First-principles data

We ran HSE06-D3(BJ)//r2SCAN+rVV10 on the reaction O-SiH(OH)2* + H2O → O-Si(OH)3* + H2 (co-reactant's ligand exchange; following O-H* + SiH(NMe2)3 → O-SiH(NMe2)2* + HNMe2 and then O-SiH(NMe2)2* + H2O → O-SiH(NMe2)(OH)* + HNMe2 and then O-SiH(NMe2)(OH)* + H2O → O-SiH(OH)2* + HNMe2; the grafted Si is bonded to one O of the surface) on α-cristobalite SiO₂(101) slab with 4.9 single Si–OH groups per square nanometer of surface (1.63 nm² cell) (remark: not checked against measurements) and found that its adsorption energy prior to reaction (negative values indicate binding) is -0.74 eV, its E(separated products) − E(separated reactants) is -0.78 eV, its energy of reaction ΔEr at the most favourable site studied (reactants and products both separated) is -0.92 eV, its energy of reaction with all products still adsorbed, relative to the isolated reactants is -0.90 eV and its energy change on desorption of the product molecule (adsorbed → gas) is 0.12 eV.
We ran r2SCAN+rVV10 on the reaction Si2H6(g) + H* → Si2H5* + H2(g) (exchange with a surface group; the molecule's Si atom gives one of its own H atoms to the leaving group, and takes the surface's) at a surface Ge atom on H-passivated Ge(110) (1.36 nm² cell) (remark: not checked against measurements) and found that its adsorption energy prior to reaction, negative for binding is -0.22 eV, its energy of reaction between isolated reactants and isolated products is -0.38 eV, its E(adsorbed products) − E(separated reactants), before desorption is -0.40 eV and its energy needed to release the adsorbed product into the gas phase is 0.02 eV.
When the etch step (*Si)2(*SiBr)SiBr + H(g) → (*Si)(*SiBr)SiHBr + *Si• (H• breaking the Si-Si back bond) on dimer-reconstructed Si(100)-(2×1) surface with each dimer atom capped by one Br (1.18 nm² cell) is calculated with HSE06-D3(BJ)//r2SCAN+rVV10 with a ωB97M-V cluster correction (remark: not checked against measurements), the pre-reaction adsorption energy, negative for a bound state is 0.00 eV and the energy of the product relative to the separated reactants is -0.78 eV.
We ran r2SCAN+rVV10 on the etch step Br2(g) → Br (on 1 Al) + Br (on 1 O), with the surface's O-Al formed (Br2 breaking its Br-Br bond) on bare α-Al2O3(0001) (1.37 nm² cell) (remark: not checked against measurements) and found that its pre-reaction adsorption energy (negative = favorable) is -0.78 eV and its energy change on forming the product from the separated reactants is -0.62 eV.